Calculated properties

transition-state theory on optB88-vdW//r²SCAN+rVV10 predicts that Si2H6 adsorbed on dried amorphous SiO2, with strained, exposed Si and 1.4 free OH per nm² (1.45 nm² cell) (remark: not checked against measurements; a lower, reacted state exists; one patch of a glass that a learned potential made; the slab has a lower form) has an activation energy for molecular desorption from the Arrhenius equation at 250 °C of 0.56 eV, a log10 of the molecular desorption rate constant in s⁻¹ at 150 °C of 8.9, a log10 of the molecular desorption rate constant in s⁻¹ at 250 °C of 10.2, a log10 of the molecular desorption rate constant in s⁻¹ at 350 °C of 11.1 and a log10 of the molecular desorption rate constant in s⁻¹ at 450 °C of 11.7.
HSE06 on r²SCAN geometries predicts that a Ga atom (bonded to 4 O at 1.80 to 1.94 Å) in amorphous oxide with a metal composition of In:Ga:Zn = 1:4:1 (defect-free, melt-quenched sample 2) (remark: such values missed their lab check; a learned potential made the glass; the sign means little, as η is near 1) has a ⁷¹Ga QCC (C_Q) of 23.5 MHz.
r²SCAN with HSE06 band edges gives a Si-for-F substitution in alpha-AlF3 (space group R-3c, #167) (remark: a further charge may be stable) a maximum stable charge state of 3 e and a minimum stable charge q_min of -3 e.
r²SCAN + defect scattering theory gives a C interstitial in AlRe2 (space group I4/mmm, #139) (remark: not checked against measurements) an average residual resistivity per at.% over crystal directions, dilute limit of 20.5 μΩ cm per at.%, a Δρ0,a/c in the dilute limit of 14.8 μΩ cm per at.% and an out-of-plane (c-axis) residual resistivity per at.%, dilute limit of 31.9 μΩ cm per at.%.